## Cd₂Hg₄MgTe₇ [P1], silver-for-mercury substitution (site 2 of 4), 1-in-8 replacement
DFT (r2SCAN) results
lattice constant a: 4.618 Å
lattice constant b: 10.36 Å
lattice constant c: 11.29 Å
mean distance from the doped site to its 4 nearest neighbours: 2.770 Å
change in volume per atom: -1.076 %

## NiAu4Cu2 [I4/mmm]
DFT (r2SCAN) results
lattice constant a: 5.615 Å
lattice constant c: 7.005 Å